Simulation summary

Formula; Symmetry; Functional; Result
Nb4Rh5In; P4/mmm; r2SCAN; "mean Bader charge (Nb) 1.08 e; mean Bader charge (Rh) -0.97 e; mean Bader charge (In) 0.54 e"
SrNiBi2; C2/m, no. 12; r2SCAN+rVV10; "mean Bader charge (Sr) 1.36 e; mean Bader charge (Ni) -0.31 e; mean Bader charge (Bi) -0.53 e"